DFT results

Co2Ni2Pt5 (C2/m)
functional: r²SCAN with spin–orbit coupling
orbital moments (spins along [2 0 −3], Co): 0.068 μB
orbital moments (spins along [2 0 −3], Ni): 0.009 μB
orbital moments (spins along [1 0 0.87], Co): 0.056 μB
orbital moments (spins along [1 0 0.87], Ni): 0.024 μB

Ti8V2Fe (C2/m)
functional: r²SCAN with spin–orbit coupling
orbital moments (spins along [−0.02 0 1], V): -0.023 μB
orbital moments (spins along [−0.02 0 1], Fe): 0.028 μB
orbital moments (spins along b, V): -0.021 μB
orbital moments (spins along b, Fe): 0.026 μB

Zr2MnZn6 (P-3m1)
functional: r²SCAN with spin–orbit coupling
orbital moments (spins along [−0.05 −0.11 1], Zr): -0.004 μB
orbital moments (spins along [−0.05 −0.11 1], Mn): 0.003 μB
orbital moments (spins along a, Mn): 0.002 μB

Ni<sub>2</sub>RhCu (P4/mmm)
functional: r²SCAN with spin–orbit coupling
orbital moments (spins along c, Rh): 0.063 μB
orbital moments (spins along a, Rh): 0.062 μB

Hf2CrAl (P4/mmm)
functional: r²SCAN with spin–orbit coupling
orbital moments (spins along c, Hf): -0.017 μB
orbital moments (spins along c, Al): -0.002 μB
orbital moments (spins along a, Hf): -0.019 μB
orbital moments (spins along a, Al): 0.002 μB

Cr<sub>2</sub>Rh<sub>9</sub>Pd (P4/mmm)
functional: r²SCAN with spin–orbit coupling
orbital moments (spins along c, Cr): 0.010 μB
orbital moments (spins along c, Pd): 0.013 μB
orbital moments (spins along a, Cr): 0.009 μB
orbital moments (spins along a, Pd): 0.018 μB

Cs<sub>2</sub>HgMnCl<sub>6</sub> (Fm-3m)
functional: r²SCAN with spin–orbit coupling
orbital moments (spins along c, Mn): 0.003 μB
orbital moments (spins along b, Mn): 0.003 μB

VNi<sub>6</sub>Pd (P4/mmm)
functional: r²SCAN with spin–orbit coupling
orbital moments (spins along c, Pd): 0.015 μB

GeVSe3 (P21/m)
functional: r²SCAN with spin–orbit coupling
orbital moments (spins along [−0.07 0 1], V): -0.021 μB

ScMn<sub>2</sub>SiC (Cmcm)
functional: r²SCAN with spin–orbit coupling
orbital moments (spins along a, Sc): -0.005 μB
orbital moments (spins along a, Mn): 0.017 μB
orbital moments (spins along c, Sc): -0.005 μB
orbital moments (spins along c, Mn): 0.016 μB

V6CrPt (Amm2)
functional: r²SCAN with spin–orbit coupling
orbital moments (spins along b, Cr): 0.018 μB
orbital moments (spins along c, Cr): -0.006 μB

VMnRh<sub>6</sub> (P4/mmm)
functional: r²SCAN with spin–orbit coupling
orbital moments (spins along c, Mn): 0.017 μB
orbital moments (spins along a, Mn): 0.020 μB

CsFeCr<sub>2</sub>O<sub>8</sub> (P-3)
functional: r²SCAN with spin–orbit coupling
orbital moments (spins along [1 0.02 0.01], Fe): 0.013 μB
orbital moments (spins along [0.49 1 0.08], Fe): 0.013 μB

FeAl<sub>2</sub> (Cmcm)
functional: r²SCAN with spin–orbit coupling
orbital moments (spins along c, Fe): 0.033 μB
orbital moments (spins along b, Fe): 0.033 μB

Fe6Rh5Pt (P2/m)
functional: r²SCAN with spin–orbit coupling
orbital moments (spins along b, Pt): 0.116 μB
orbital moments (spins along [−0.71 0 1], Pt): 0.117 μB

GdNbO4 (P2/c)
functional: r²SCAN with spin–orbit coupling
orbital moments (spins along [1 0 −0.08], Gd): 0.014 μB
orbital moments (spins along b, Gd): 0.015 μB

RhPd2Cu (P4/mmm)
functional: r²SCAN with spin–orbit coupling
orbital moments (spins along c, Rh): 0.103 μB
orbital moments (spins along c, Pd): 0.037 μB
orbital moments (spins along c, Cu): 0.002 μB
orbital moments (spins along [110], Rh): 0.101 μB
orbital moments (spins along [110], Pd): 0.033 μB
orbital moments (spins along [110], Cu): 0.002 μB

Sc<sub>4</sub>Co<sub>2</sub>RuGa (R-3m)
functional: r²SCAN with spin–orbit coupling
orbital moments (spins along [0.50 1 0.20], Ru): 0.004 μB

Zr<sub>3</sub>MoCo<sub>8</sub> (R3m)
functional: r²SCAN with spin–orbit coupling
orbital moments (spins along c, Mo): -0.017 μB
orbital moments (spins along a, Mo): -0.016 μB

CsCdMnCl<sub>6</sub> (C2)
functional: r²SCAN with spin–orbit coupling
orbital moments (spins along [3 0 −2], Mn): -0.008 μB
orbital moments (spins along [0.89 0 1], Mn): 0.005 μB

LaMnRuC2 (I-4m2)
functional: r²SCAN with spin–orbit coupling
orbital moments (spins along c, La): -0.009 μB
orbital moments (spins along c, Mn): 0.027 μB
orbital moments (spins along a, La): -0.008 μB
orbital moments (spins along a, Mn): 0.028 μB

LiSrMnCl6 (C2)
functional: r²SCAN with spin–orbit coupling
orbital moments (spins along [4 0 −3], Mn): -0.008 μB
orbital moments (spins along b, Mn): 0.004 μB

211 MAX phase Cr<sub>2</sub>AlC
functional: r²SCAN with spin–orbit coupling
orbital moments (spins along c, Cr): -0.002 μB
orbital moments (spins along [120], Cr): 0.003 μB

FeNi<sub>9</sub>Sb<sub>2</sub> (P4/mmm)
functional: r²SCAN with spin–orbit coupling
orbital moments (spins along c, Fe): 0.051 μB
orbital moments (spins along a, Fe): 0.053 μB